| crystal | case | functional | remark | net adsorbate charge (Bader partitioning of the electron density) [e] | adsorbate-induced work function change [eV] | maximum harmonic vibrational wavenumber of the adsorbate [cm⁻¹] |
|---|---|---|---|---|---|---|
| O3 coadsorbed with acac on Rh(211) (acac preadsorbed at 1.7 nm⁻²) | 1.78 nm² cell, acac: acetylacetonate | rev-vdW-DF2 | an adsorbed state may be short-lived; only a state on top of the layer, and a chemisorbed one may have been missed; it may split as it lands | -0.37 | 0.70 | 1061 |
| NH3 adsorbed on Ir(111) precovered with 2.9 CH2CHCH2 per nm² | 1.03 nm² cell | rev-vdW-DF2 | - | 0.19 | -0.26 | 3423 |